r2SCAN-L predicts that Ge3Si4C3 [Cm] has a mean density of states in a window of roughly ±0.2 eV centred on E_F of 0.086 states/eV per atom.
r2SCAN gives CdVF6 [Fm-3m] (collinear AFM, moments changing sign from one (111) plane to the next) a highest spin magnetic moment among all atomic sites of 0.978 μ_B.
r2SCAN predicts that Pd5AuIn4 [P4/mmm] (+3% biaxial strain in the (100) plane) has a c-axis length of 16.63 Å, a mass density of 11.28 g/cm^3, an average nearest-neighbor distance ⟨d_NN⟩ of 2.819 Å, a smallest first-neighbour distance of palladium of 2.770 Å, a distance from Pd to its farthest first-shell neighbor of 3.381 Å and an out-of-plane strain normal to (100) of -4.323 %.
DD-RSH-CAM predicts that C4H7N3S2 [P21/c] (remark: doubtful: the cells may differ in a second way, such as a distortion that only some of them made, so their differences needn't come from the stated change) has a theoretical band gap of 4.0 eV.
r2SCAN predicts that HfTiMoPd [P4mm] ((001) plane strained biaxially by +2.4%) has a cell parameter a of 3.327 Å, a c-axis length of 6.274 Å, a mass density of 10.25 g/cm^3, an average nearest-neighbor distance ⟨d_NN⟩ of 2.794 Å, a smallest first-neighbour distance of hafnium of 2.854 Å and a distance from Hf to its farthest first-shell neighbor of 3.327 Å.
PET-OMat-S (machine-learned potential) predicts that Ru3Pt [I4/mmm] has an average volume per atom of 14 Å³ per atom.
PBEsol predicts that Y4Ge3 [I-43d] (at 1.5 GPa) has an average volume per atom of 23 Å³ per atom.
r2SCAN predicts that LiAlZr2O6 [Pmm2] (remark: doubtful) has a hole effective mass (harmonic mean over directions) of 1.811 m_e.
HSE06+D3(BJ) predicts that C8H7NO2 [P21] (remark: doubtful) has a hole effective mass (harmonic mean over directions) of 2.076 m_e.
PBEsol gives V2TaIr9 [P4/mmm] a single-crystal elastic constant C33 of 587.7 GPa, a single-crystal elastic constant C44 of 282.2 GPa, a ν_H of 0.231, a longitudinal acoustic velocity (polycrystalline average) of 5.781 km/s, a transverse sound velocity v_t of the polycrystalline aggregate of 3.421 km/s and a θ_D from the mean sound velocity of 468.2 K.
PBEsol predicts that Sr3Mg2Ag2As4 [P-3m1] has a formation energy from the elements of -0.9 eV/atom.
r2SCAN gives Zn2OS [I-42d] a formation energy from the elements of -1.3 eV/atom.
mTASK predicts that Ga2S3 [I41md] (uniaxial strain ε = +1% along [001]) has an electron band mass of 0.66 m_e.
PBEsol gives Zn3Lu4Ga [P4/mmm] (on the lattice of Mg3Lu4Ga) a mean density of states in a window of roughly ±0.2 eV centred on E_F of 0.715 states/eV per atom.
r2SCAN gives SnGe2STe2 [P-3m1] (under an applied pressure of 2 GPa) an average volume per atom of 25 Å³ per atom.
r2SCAN+rVV10 gives Nb3S5Se [P3m1] a mean density of states in a window of roughly ±0.2 eV centred on E_F of 0.915 states/eV per atom.